According to HSE06, the Si(O) defect in rhombohedral barium metatitanate (remark: this charge state isn't settled) has a nearest-neighbour distance dNN of Si (neighbour: O), charge 0 of 1.74 Å, a displacement of Si from the lattice site in charge state 0 of 0.43 Å, a nearest-neighbour distance dNN of Si (neighbour: Ti), charge -2 of 2.24 Å and a displacement of Si from the lattice site in charge state -2 of 0.08 Å.
At the PBEsol level, the C(Al) defect in aluminium antimonide [#216] (q = -1) (remark: its small supercell probably lowers the symmetry; from a small supercell, whose images affect the defect strongly) shows a C self-force constant (same in all directions) of 8.2 eV/Å².
According to RPBE//r²SCAN+rVV10, the etch step (*C)3Si• + Br2(g) → (*C)3SiBr + Br(g) (the dangling bond taking Br from Br2) on 4H-SiC(0001) with a monolayer of H (one on each outermost Si atom) (0.98 nm² supercell) (remark: not checked against measurements; on the hexagonally stacked one of this polytype's two terraces; without the halogen atom's spin-orbit coupling) has a net energy change from isolated reactants to isolated products of -1.37 eV and a ΔE_rxn from isolated reactants to adsorbed products (before desorption) of -1.51 eV.
According to r²SCAN+rVV10, the removal of one surface atom as H2O(g) on HBr-adsorbed anatase TiO₂(001) (3.1 HBr/nm², initially bare) (surface unit cell of 1.28 nm²) (remark: not checked against measurements; a rebuilt layer, which a real surface needn't reach; an upper bound; the starting surface has a lower form) has an E_rem, lowest value among the sites found, any ligands sourced from the surface of 1.17 eV.
According to DD-RSH-CAM, the Pd(Si) defect in ordered Ge₀.₂₅Si₀.₇₅ [#115] (ordered alloy, 1c site with 4 Si nearest neighbors at an average distance of 2.36 Å) (remark: unreliable, as a larger cell changes the relaxation energy greatly; this method missed its lab check on levels) has a dFC (electron capture, initial charge state +1) of 0.19 eV and an average phonon energy for electron capture in charge state +1 of 28 meV.
At the HSE06 level, the (La(Zr) + Hᵢ) complex in baddeleyite (zirconium(IV) oxide) (charge +1, spin 1/2, about C1 symmetry, nucleus: La with 7 O at 2.29 to 2.45 Å and 1 H at 2.86 Å, part of the defect, 2.35 Å from the atom with the most spin) (remark: a lower, rearranged state exists; the isotropic part lacks core polarization) shows an isotropic HFCC for lanthanum-139 of 122 MHz and a lanthanum-139 axial hyperfine parameter b (with A∥ = a + 2b) of 39.9 MHz.
At the PBE0-D3(BJ)/SMD//B3LYP-D4 with no outer waters level, the aqueous equilibrium [Ce(H2O)8]³⁺ + H2NSO3⁻ ⇌ [Ce(H2NSO3)(H2O)8]²⁺ (ligand, in any protonation state: sulfamate) (remark: the same calculation in ωB97M-V/SMD missed its lab check; the method's mean absolute error on like measurements is 10.0 log units) shows a log K for binding at 25 °C of 1.5.
According to HSE06-D3(BJ)//r²SCAN+rVV10, the reaction Al(CH3COO)2* + F* + CH3COOH(g) → Al(CH3COO)3* + HF(g) at a top Al atom (originally bonded to 6 F) on α-AlF3(01-12) at its sixfold site (1.92 nm² cell) (remark: not checked against measurements; a state may be metastable) has an energy change on ligand uptake of 0.21 eV.
According to PBEsol on r²SCAN geometries, an Be atom inserted into amorphous W₃₉Si₂₃N₃₈ (initially placed in the largest voids and relaxed, averaged over sites) (remark: not checked against measurements; a learned potential made the glass; the glass settled further at some sites) has an E_sol vs. bulk Be of -0.89 eV.
At the rev-vdW-DF2 level, RuAl(110) slab with Al/Ru termination and a C₂H₅ adsorbate layer (1.01 nm² surface supercell) (remark: not checked against measurements) shows an average formation energy per adsorbate at a coverage of 7.9 nm⁻², relative to gas-phase CH₄ and H₂ of 1.38 eV and an average formation energy per adsorbate at a coverage of 8.9 nm⁻², relative to gas-phase CH₄ and H₂ of 1.64 eV.
According to r2SCAN, P_W substitutional defect in amorphous Ru₄₆W₂₈N₂₆ (average over sites) (remark: not checked against measurements; a learned potential made the glass; some hops differ from the host atom's; only 1 site gave a value; sites were chosen for an easy hop of the host's atom) has an energy gained on bringing a W vacancy from far away to a neighbouring site of 1.11 eV and a ΔQ relative to W self-diffusion (ΔEm − Eb, vacancy mechanism, Eb > 0 for attraction) of 0.25 eV.
At the optB88-vdW on rev-vdW-DF2 geometries level, an ordered monolayer of the carboxylic acid C7HF5O2 (R-COOH → RCOO* + ½ H2, R = pentafluorophenyl) on bare (111)-oriented rhodium surface (2.68 molecules/nm², 1 per cell) (remark: not checked against measurements; noisy by about 0.05 eV) shows a work function of the bare surface of 5.46 eV.
At the harmonic transition-state theory on rev-vdW-DF2 level, the reaction Co(tmeda)Cl* → CoCl* + tmeda* on Co(0001) (tmeda: tetramethylethylenediamine) (remark: this method missed its lab check on barriers; no saddle, and the path may rise further) shows a log10 of the reverse rate constant in s⁻¹ at 300 °C, per site at unit coverages of 8.7.
At the r2SCAN level, Zn₂SnO₄ (P₄₁₂₂):Ce_Sn 25%, 3.1×10²¹ cm⁻³ (periodic dopants in the neutral charge state, lattice vectors of the r2SCAN-relaxed undoped host, spin-orbit effects omitted) (remark: not checked against measurements) shows a doped-to-undoped conduction band velocity ratio at the filling level for one electron per dopant, corrected for supercell band folding of 1.06, a retained spectral weight (unfolded conduction band, at the level for 1 electron/dopant) of 81 %, a Ce character of the CB (at EF for 1 e⁻ per dopant) of 2.5 % and a pre-doping CB weight on the replaced atom at EF for 1 e⁻ per dopant of 5.5 %.
According to r²SCAN+rVV10, the band of the Ga-O stretch of OH bonded to Ga (mixed with the rock of CH3 bonded to Ga; the higher in wavenumber of 2 such; one mode per cell) at the reacting site before the step O-GaMe2* + H2O → O-GaMe(OH)* + CH4 (earlier: GaMe3 binds at O-H and loses Me as CH4) on amorphous InGaZnO4 with 6.9 OH per nm² (1.2 nm² cell) (remark: one small patch, and a learned potential made the glass) has an avg. bond length (stretching bonds) of 1.784 Å, an axial component of the bond's Cartesian interatomic force constant of 20.3 eV/Å² and an assigned motion's contribution to the vibrational band of 60 %.
According to ωB97X-D3(BJ), the gas-phase conversion of SiH(CH₃)₂(OH) to SiH(CH₃)(OH)₂ via protonolysis by H₂O with release of CH₄ has a ΔSr(T = 298 K, P = 1 bar) of -14.4 J/(mol K) and a zero-point vibrational energy contribution to the heat of reaction of 3.2 kJ mol⁻¹.
At the CCSD(T)//ωB97X-D3(BJ) level, the formation of Mo(GeH₂Cl)Cl₄ from MoCl₅ and GeH₂ via gas-phase insertion (remark: the same calculation in ωB97M-V missed its lab check on transition metals' reaction enthalpies; the bond is only partly broken in the product) shows a molar reaction enthalpy ΔrH at T = 298 K of -224.3 kJ mol⁻¹.
At the r²SCAN+rVV10 level, the reaction Hf-O + H2S → Hf-SH + H-O of one molecule with one Hf-O bond in amorphous phase of HfSiO₄ (attack at Hf in 6-fold O coordination, leaving O attached to 1 Si and 1 Hf with a bond angle of 164°, at one 2 Å bond selected for a low-energy TS) (remark: not checked against measurements; a learned potential made the glass; other bonds change too; the search is unsure in glasses with a metal) shows an encounter complex energy relative to the infinitely separated molecule and glass of -1.07 eV.
According to RPBE on rescaled r²SCAN geometries, an unsupported 0.87-nm-thick nanosheet with (111) faces, made of titanium disilicide [#70] (a < b < c setting, 14 atomic layers, Si-terminated on both faces with the cut 0.28 Å above the next Si layer, ordered O adlayer of 4.4 atoms/nm² on the top face) (remark: partly reconstructed from the ideal cut) has an electronic density of states D(EF) per atom of the conducting material of 0.536 states/(eV atom).
According to r2SCAN, the S primary knock-on atom (PKA) in tungsten(IV) sulfide (2H polytype, bonded to 3 W, 150-atom supercell at 0 K, r2SCAN+rVV10 lattice, recoil along [-0.11 -0.89 1 -0.55], 104° off a bond direction, passing 1.1 Å from the S atom 4.7 Å ahead, single trajectory at 15.7 eV recoil) (remark: not checked against measurements) has an excess potential energy ΔE_pot over the pristine lattice at the trajectory's highest-energy snapshot of 12.46 eV.
At the LAK on r²SCAN geometries level, an H atom (neighbours Ga at 1.61 Å (which has 3 O), Zn at 1.82 Å (3 O); nearest O at 2.80 and 2.80 Å) at an O vacancy holding two H (charge 0; as two H on metals; the missing O was bonded to 1 Ga and 2 Zn; nearest metals Ga at 1.8 Å, Zn at 2.0 Å, Zn at 2.1 Å, Zn at 2.8 Å and Zn at 3.7 Å) in amorphous GaZnO_x (Ga/Zn = 1/1) (remark: such values missed their lab check, which had only other elements; a learned potential made the glass) shows an electric quadrupole coupling constant C_Q of the ²H nucleus of 0.083 MHz and an asymmetry ηQ of the quadrupole coupling tensor of 0.20.
According to r²SCAN molecular dynamics, one impact of a neutral 5 eV O atom on free monolayer of h-BN (incident along the normal, aimed at a point 0.1 Å from the highest B atom, on a line that passes 0.10 Å from B at the top and 1.38 Å from N at the top, slab at 0 K) (remark: not checked against measurements; one trajectory, not a mean) has a number of target bonds broken and not re-formed of 0.00.
At the transition-state theory with Eckart tunneling on r²SCAN-D4//ωB97X-D3(BJ) level, the gas-phase conversion of VCl₄ to VCl₃I via protonolysis by HI with release of HCl (remark: the same calculation in ωB97M-V missed its lab check on rates) shows a decadic logarithm of the reaction rate constant in cm³ per molecule per second at 100 °C in the high-pressure limit of -20.4, a decadic logarithm of the reaction rate constant in cm³ per molecule per second at 200 °C in the high-pressure limit of -18.8, a decadic logarithm of the reaction rate constant in cm³ per molecule per second at 300 °C in the high-pressure limit of -17.7 and a decadic logarithm of the reaction rate constant in cm³ per molecule per second at 400 °C in the high-pressure limit of -16.9.
At the DD-PBE0 on HSE06 geometries level, the Co(La) defect in A-lanthanum sesquioxide (charge 0, spin 2, about Cs symmetry, nucleus: Co with 4 O at 1.83 to 1.95 Å, part of the defect and with the most spin) (remark: transition-metal guests' couplings missed their lab check; the orbital term is left out, and may be large) shows an isotropic hyperfine coupling constant of ⁵⁹Co of -117 MHz and an axial part (A∥ − A_iso)/2 of the ⁵⁹Co hyperfine coupling of 45.2 MHz.
According to HSE06, In substituting for Hf near the a-HfO₂/a-InGa₃Zn₂O₈ interface (at a depth of 1.4 Å in amorphous HfO₂ from interface 2, 6-fold coordinated by O) (remark: one site in one model; involves a charge at which the stack's own anions bond to each other; not converged with the cell's size; this method missed its lab check; includes rebonding) has an offset ΔQ of the potential energy minima in the configuration coordinate diagram, +1/-1 of 9.9 amu^½ Å.
At the RPBE level, diffusion of the interstitial H along the coincidence interface of Si-terminated NiSi2(111) with Ta-terminated WC-type TaN(0001) (matched at 7:12 surface cells, rotated by 10.9°, TaN strained by -1% and -1%) (remark: the same calculation in r2SCAN missed its lab check; an idealized interface) shows a segregation energy of the defect from the NiSi₂ lattice interior (negative = trapped at the boundary) of -1.75 eV.
According to HSE06-D3(BJ)//r²SCAN+rVV10, the reaction O-WF4(OH)* + H2O → O-WF3(OH)2* + HF (co-reactant's ligand exchange; following O-H* + WF6 → O-WF5* + HF and then O-WF5* + H2O → O-WF4(OH)* + HF; the grafted W is bonded to one O of the surface) on SiO₂(101) (α-cristobalite, 4.9 single silanols/nm²) (1.63 nm² surface cell) (remark: not checked against measurements) has an adsorption energy E_ads of the reactant (negative = exothermic) of -0.83 eV, a net energy change from isolated reactants to isolated products of 0.26 eV, a reaction energy from separated reactants to separated products at the most favorable site found of 0.19 eV, an E(adsorbed products before desorption) − E(separated reactants) of -0.23 eV and a volatile by-product desorption energy of 0.49 eV.
According to HISS, the Se(Zn) defect in cubic zinc monoselenide (overall spin moment 0 μB when the defect charge is 0, 1 μB when it is -1) (remark: a lower electronic state was found; such values missed their lab check) has an E(q = 0, Req of q = -1) − E(q = 0, Req of q = 0) of 1.09 eV and an E(q = -1, Req of q = 0) − E(q = -1, Req of q = -1) of 1.14 eV.
At the r²SCAN+rVV10 level, the reaction Si2H5* → SiH2* + SiH3* (decomposition of an adsorbed fragment; the group's SiH3 moves to a surface Si atom that is two bonds from its site, and its Si atom bonds to a surface Ge atom that is two bonds from its site) at the two atoms of one dimer (Si-Si2H5 and Si-H) on otherwise clean Si₀.₅Ge₀.₅(001)-(2×1) coherently strained to Si (−2.0% strain) (surface cell area 2.36 nm²) (remark: not checked against measurements; one random arrangement of the alloy; the reference surface isn't in its lowest form) shows a reaction energy to the product at the most stable site found of -0.81 eV.
At the HISS level, the Ga(Sn) defect in rutile tin(IV) oxide (overall spin moment 1 μB when the defect charge is 0, 0 μB when it is -1) (remark: this method missed its lab check) shows a (0/-) thermodynamic transition level above the valence band edge of 1.37 eV and a (0/-) thermodynamic transition level below the conduction band edge of 2.68 eV.
At the LAK ΔSCF on r²SCAN geometries level, a Ga atom (with a share of the trapped electrons; neighbours O at 1.84, 1.96 and 2.04 Å; nearest metal In at 2.66 Å; 1.62 Å from the defect) at an O vacancy with one H 3.4 Å away (charge -1; as H on metal; the missing O was bonded to 3 In and 1 Zn; the metals nearest to the vacant site are Ga at 1.6 Å, In at 1.7 Å, In at 2.4 Å, Zn at 3.0 Å and In at 3.6 Å) in non-crystalline In–Ga–Zn oxide with [In]:[Ga]:[Zn] = 2:1:1 (remark: not checked against measurements; a learned potential made the glass; metals trap two of the electrons, and in HSE06 such forms are almost never as stable as charge +1; without the cell's charged background, about 0.2 eV higher per unit of positive charge) shows an EB(Ga 2p) − ⟨EB(Ga 2p, defect-free film)⟩ of -0.34 eV.
At the optB86b-vdW on r²SCAN geometries level, Si-site vanadium in dinickel silicide [#62] (Δμi ≤ 0 and vacancy E_f ≥ 0 as the only bounds on the rich limits, no limits from other compounds) (remark: not checked against measurements) shows a heat of solution of bulk vanadium at the Ni-rich limit of -0.15 eV and a heat of solution of bulk vanadium at the Si-rich limit of 1.46 eV.